First-principles data

Formula & System & Functional & Remark & Result \\
\hline
N vacancy near the interface of Si$_3$N$_4$ on polar GaN surfaces & 3.3 Å into the GaN from interface 2 (N-face (000$\bar{1}$) GaN against Si$_3$N$_4$), site bonded to 4 Ga & HISS & one site in one model; a metastable level in HSE06; the same calculation in HSE06 missed its lab check & transition level above valence band of GaN (+3/+2) 1.05 eV; transition level above valence band of GaN (+2/+1) 1.04 eV \\
an N vacancy near the interface of SiO2 on GaN(1-100) & 0.6 Å into the GaN from interface 2, at a site bonded to 3 Ga + 1 Si & HISS & one site in one model; a metastable level in HSE06; the defect moves or rebonds away from this site; includes a wider rearrangement of the stack; not converged with the cell's size; the same calculation in HSE06 missed its lab check & transition level above valence band of GaN (+3/+2) 2.08 eV; transition level above valence band of GaN (+2/+1) 1.27 eV \\
N vacancy near the interface of pseudomorphic Al$_{0.25}$Ga$_{0.75}$N on GaN(0001) & 3.6 Å into the GaN from interface 2 (N-face (000$\bar{1}$) GaN against Al$_{0.25}$Ga$_{0.75}$N), site bonded to 4 Ga & TASK & one site in one model; one charge is only metastable; the same calculation in HSE06 missed its lab check & transition level above valence band of GaN (+3/+1) -0.03 eV; transition level above valence band of GaN (+2/+1) -0.13 eV \\
dangling bond on an N atom bonded to three Ga, near the Al$_2$SiO$_5$–GaN(0001) interface & distance from interface 2 1.3 Å, within GaN, (000$\bar{1}$) N-face in contact with Al$_2$SiO$_5$ & TASK & one site in one model; the same calculation in HSE06 failed its lab check on Si and SiC & transition level above valence band of GaN (0/-1) 0.78 eV \\
Ga DB backed by three N atoms near the GaN(0001)/HfO$_2$ interface & distance from interface 1 0.7 Å, within GaN, (0001) Ga-face in contact with HfO$_2$ & HSE06 hybrid DFT & one site in one model; one charge is only metastable; this method failed its lab check on Si and SiC & transition level above valence band of GaN (0/-1) 3.30 eV; transition level below conduction band of GaN (0/-1) -0.08 eV; transition level above valence band of amorphous HfO2 (0/-1) 4.35 eV; transition level below conduction band of amorphous HfO2 (0/-1) 1.20 eV \\
oxygen vacancy (V_O) in the vicinity of the Al$_2$O$_3$/GaN(0001) interface & depth 1.1 Å in a-Al$_2$O$_3$ from interface 2 with the N face (000$\bar{1}$) of GaN, site with 3 Al neighbours & HISS & one site in one model; one charge is only metastable; the glass itself may hold the carrier; the defect moves or rebonds away from this site; the same calculation in HSE06 missed its lab check & transition level above valence band of GaN (0/-1) 4.26 eV \\
gallium vacancy near the heterointerface of pseudomorphic Al$_{0.5}$Ga$_{0.5}$N grown on GaN(0001) & 6.0 Å deep in Al$_{0.5}$Ga$_{0.5}$N, from interface 2 (N-polar (000$\bar{1}$) GaN against Al$_{0.5}$Ga$_{0.5}$N), 4-fold N coordinated & HSE06 hybrid DFT & one site in one model; a metastable level; the defect moves or rebonds away from this site; a broken-symmetry spin state; this method missed its lab check & transition level above valence band of GaN (+2/+1) 0.17 eV; transition level below conduction band of GaN (+2/+1) 3.05 eV; transition level above valence band of Al0.5Ga0.5N (+2/+1) 0.63 eV; transition level below conduction band of Al0.5Ga0.5N (+2/+1) 3.52 eV \\